| Crystal | Symmetry | System | Method | Remark | Result |
|---|---|---|---|---|---|
| (101) TiZn surface | P4/mmm, tetragonal | thickness t = 4.5 Å | LDA (VWN) | - | N(E) within ~0.2 eV of EF 1.605 states/eV per atom |
| (100) Ba3IrO7 surface | P4/mbm, tetragonal | thickness t = 11.6 Å | DFT-LDA | - | N(E) within ~0.2 eV of EF 0.855 states/eV per atom; spin polarization near the Fermi level 24.28 %; maximum spin magnetic moment on a single atom 0.407 μ_B |
| (11-20) BaSrZn2Sn2 surface | P-3m1, trigonal | thickness t = 9.2 Å | optB88-vdW | - | N(E) within ~0.2 eV of EF 0.224 states/eV per atom |
| NaPoSe2 | I41/amd | (101) surface, 10.7 Å film | r2SCAN meta-GGA | - | N(E) within ~0.2 eV of EF 0.157 states/eV per atom |
| ZrIrAs | P-62m | (10-10) surface, 5.7 Å film | HSE06 hybrid DFT | doubtful: the cells may differ in a second way, such as a distortion that only some of them made, so their differences needn't come from the stated change | N(E) within ~0.2 eV of EF 0.495 states/eV per atom |
| (010) TiNbNi surface | Ima2, orthorhombic | thickness t = 6.1 Å | r²SCAN+rVV10 | - | N(E) within ~0.2 eV of EF 1.098 states/eV per atom |
| (10-10) MgSc3In2 surface | P-3m1, trigonal | thickness t = 4.3 Å | r²SCAN+D3(BJ) | - | N(E) within ~0.2 eV of EF 0.997 states/eV per atom |
| CoSn4 | Ccce | (110) surface, 10.9 Å film | r2SCAN meta-GGA | doubtful | N(E) within ~0.2 eV of EF 0.623 states/eV per atom |
| (100) SrMg2InGe surface | I4mm, tetragonal | thickness t = 9.1 Å | MVS | doubtful | N(E) within ~0.2 eV of EF 0.292 states/eV per atom |
| Co2ZnAl3 | P4/mmm, tetragonal | - | r2SCAN meta-GGA | - | N(E) within ~0.2 eV of EF 0.233 states/eV per atom; spin polarization near the Fermi level 45.03 %; maximum spin magnetic moment on a single atom 0.790 μ_B |
| Ba2TiMnSe6 | P-3m1, trigonal | - | DFT-LDA | not the ground state | N(E) within ~0.2 eV of EF 0.345 states/eV per atom; spin polarization near the Fermi level -8.58 %; maximum spin magnetic moment on a single atom 2.709 μ_B |
| CoB | Pnma, orthorhombic | - | r2SCAN meta-GGA | - | N(E) within ~0.2 eV of EF 0.172 states/eV per atom |